Simulation summary

Compound; Symmetry; Case; Method; Electron work function [eV]; expt.
FeMn4Ge3; P-31m, No. 162; (0001) surface; r²SCAN; 4.14; -
Fe8Co2Ga; C2/m; (310) surface; r²SCAN; 4.06; -
delta′-dititanium nitride; -; (001) surface; r²SCAN; 3.59; -
GaCo6Mn5; Cmmm, No. 65; (132) surface; r²SCAN; 4.44; -
eta2-CuAl; C2/m; (20-1) surface; r²SCAN; 4.25; -
W7Ti8; P4_2/mnm, No. 136; (001) surface; r²SCAN; 3.76; -
HgCa3; Pnma, No. 62; (101) surface; r²SCAN; 2.85; -
GaY4N3; P6_3/mmc, No. 194; (10-12) surface; r²SCAN; 2.84; -
Hf4GaC2; P63/mmc; (0001) surface; r²SCAN; 4.69; -
simple cubic barium bismuthate; -; (110) surface; r²SCAN; 4.56; -
Ga3FeMn4; P-31m, No. 162; (0001) surface; r²SCAN; 3.80; -
SrPd2Si2; I4/mmm; (102) surface; r²SCAN; 3.15; -
GaTi2Ge3; Amm2, No. 38; (110) surface; r²SCAN; 4.28; -
CaCu6Ge2; P4/mmm; (102) surface; r²SCAN; 4.19; -
Hf2TiN2; Immm; (001) surface; r²SCAN; 3.62; -
Bi3CuZr5; P6_3/mcm, No. 193; (21-30) surface; r2SCAN+rVV10; 3.99; -
Ni2Mn; I4_1/amd, No. 141; (100) surface; r²SCAN; 4.36; -
SrMg5Sn2; Immm; (130) surface; r²SCAN; 3.61; -
Cu2YSi2; I4/mmm, No. 139; (102) surface; r²SCAN; 3.62; -
GaZr; I4_1/amd, No. 141; (110) surface; r²SCAN; 4.37; -
vanadium; Im-3m, No. 229; (321) surface; r²SCAN; 4.21; V (Im-3m): work function 4.44 eV (contact potential)
ScNd2Si2; P4/mbm, No. 127; (221) surface; r²SCAN; 3.20; -
Hg2Ca3; P4/mbm, No. 127; (001) surface; r²SCAN; 2.62; -
RuEuSi2; P2_1/m, No. 11; (102) surface; r²SCAN; 3.85; -
ThYN2; P4/mmm, No. 123; (210) surface; r²SCAN; 2.24; -
Rh2PrSi2; I4/mmm, No. 139; (001) surface; r²SCAN; 2.45; -
TaBaO3; Pm-3m, No. 221; (110) surface; r²SCAN; 3.17; -
Bi5MgLa3; P6_3/mcm, No. 193; (0001) surface; r2SCAN+rVV10; 3.94; -
MoNb2; I4/mmm, No. 139; (114) surface; r²SCAN; 3.86; -
ScFeGe; P-62m; (10-10) surface; r²SCAN; 3.14; -
MgEr2Si2; P4/mbm, No. 127; (100) surface; r²SCAN; 3.94; -
L21 AlCu2Sc; -; (110) surface; r²SCAN; 3.83; -